Simulation summary

- CsAgHfTe3 [P21/m], Te vacancy, site 2e at 0.53 0.25 0.87, in the growth that favours it most: r2SCAN+rVV10 with HSE06 band edges (remark: further charges may be stable) formation energy E_f of the defect with charge +2 for a Fermi level at the top of the valence band 1.22 eV